Simulation summary

compound	symmetry	theory	result
Pd$_4$Au$_5$	Immm	r²SCAN	Fermi-level density of states g(E$_F$) in the presence of SOC 0.45 per eV per atom
Ho$_2$Ni$_{12}$As$_7$	P$\bar{6}$	r²SCAN	resistivity–mean free path product along the worst axis 51.2 ×10⁻¹⁶ Ω m²
La2Ru4Ge3P	P4mm	r²SCAN	number of electrons in occupied 5d states per La atom 2.0; band center ε_5d − E$_F$ of occupied La states -2.82 eV; number of electrons in occupied 4f states per La atom 0.2; band center ε_4f − E$_F$ of occupied La states -1.95 eV; number of electrons in occupied 4d states per Ru atom 7.5; band center ε_4d − E$_F$ of occupied Ru states -2.47 eV
Mo$_6$GaSi	Pm$\bar{3}$	r²SCAN	nearest-neighbour spacing d(Mo–Mo) 2.44 angstrom; closest Mo–Si contact distance 2.74 angstrom; closest Mo–Ga contact distance 2.75 angstrom